Computed values

crystal  system  theory  remark  result
unsupported (111) nanosheet comprising 6 cationic layers of m-ZrO2 (P21/c)  bare, La_Zr and H_i co-doping, 1 and 1 per 49 Å² cell, dopants in the subsurface cation layer  one-shot HSE06 on r²SCAN+rVV10 orbitals and geometries  not checked against measurements; the k-mesh can miss a band edge  ionisation energy (face near the dopants) 7.40 eV; ionisation energy (far face) 7.37 eV; electron affinity (face near the dopants) 2.46 eV; electron affinity (far face) 2.44 eV; theoretical band gap (counting any surface states) 4.9 eV
free-standing (110) slab of polar orthorhombic (Pca21) Hf0.5Zr0.5O2 with 8 cation layers  peroxide-forming O adatoms at a coverage of 1 per 37 Å² on each side, polar axis along [001], Hf and Zr on alternating planes  one-shot HSE06 on r²SCAN+rVV10 orbitals and geometries  this method missed its lab check; the k-mesh can miss a band edge  ionisation energy (from the bulk band edge, mean of both faces) 8.15 eV
a free-standing (010) film of 6 cation layers cut from brookite (Pbca) TiO2  indexed on a 9.2 × 5.4 × 5.1 Å cell, with 5 H2O taken up on each face per 47 Å² cell  one-shot HSE06 on r²SCAN+rVV10 orbitals and geometries  not checked against measurements; some molecules are loosely bound and turn easily; sensitive to the arrangement of H; the k-mesh can miss a band edge  ionisation energy (mean of both faces) 7.86 eV